Computed values

optB88-vdW predicts that triclinic La4Te2SeS5 (space group P1) has a calculated energy gap of 0.22 eV.

r²SCAN predicts that Ga incorporated on the Ni sublattice (Ga_Ni) in awaruite (Ni3Fe) (1 of 24 replaced) has an electronic density of states near the Fermi level (within about 0.4 eV) of 0.643 states/eV per atom, a spin polarisation near the Fermi level of -56.43 %, a total spin moment m_s of the cell of 40.64 μB and a largest local spin magnetic moment μ_spin of 3.214 μB.

r²SCAN gives Ga incorporated on the In sublattice (Ga_In) in rhombohedral intermetallic BaCu2In (space group R-3m) (1 of 8 replaced) a substitutional energy of -0.12 eV.

r²SCAN gives Y incorporated on the Ba sublattice (Y_Ba) (10-fold site) in tetragonal barium aluminum oxide (Ba3AlO5) (space group I4/mcm) (1 of 24 replaced) a substitutional energy of -2.75 eV.

PBEsol predicts that a (001) slab of ruthenium nickel silicide (RuNiSi) (with a thickness of about 10 Å, orientation given in the ordered crystal's own axes) has a calculated energy gap of 0.00 eV.

PBEsol predicts that the (010) face of orthorhombic K2VCl3F (space group Immm) (d_slab = 9.8 Å) (remark: not the ground state) has a γ_surf of 0.29 J/m².

HSE06 gives neutral interstitial Li (Li_i) in rhombohedral cadmium mercury selenide (Cd6HgSe7) (space group R3m) (42 atoms per supercell) a calculated maximum gap around the Fermi energy of 0.900 eV and a calculated energy gap between occupied and unoccupied states of 0.000 eV.

HSE06 gives Si incorporated on the As sublattice (Si_As) (9-fold site) in hexagonal scandium rhodium arsenide (ScRh6As4) (space group P-6m2) (1 of 12 replaced) a substitutional energy of -1.10 eV.

HSE06 predicts that Sb incorporated on the Co sublattice (Sb_Co) in full-Heusler Co2FeSi (1 of 16 replaced) (remark: doubtful) has a total spin moment m_s of the cell of 50 μB.

PET-OMat-S (machine-learned potential) predicts that neutral Zr on the Al site (Zr_Al) (next to 5 Al, 8 Cu and 1 Zr) in monoclinic intermetallic ZrCu7Al5 (space group Cm) (26-site supercell, all Δμ = 0 relative to the elemental phases) has a defect formation enthalpy ΔH_f of 0.59 eV.

r2SCAN+rVV10+SOC gives Pb incorporated on the In sublattice (Pb_In) (6-fold site) in orthorhombic indium bismuth selenide (In2BiSe4) (space group Imma) (1 of 8 replaced) an electronic density of states near the Fermi level (within about 0.4 eV) of 0.235 states/eV per atom.

optB88-vdW predicts that a neutral Ge self-interstitial (Ge_i) in hexagonal barium palladium germanide (BaPd6Ge4) (space group P-6m2) (33-site supercell, all Δμ = 0 relative to the elemental phases) (remark: doubtful: it includes the strain energy of another functional's geometry) has a defect formation enthalpy ΔH_f of 3.42 eV.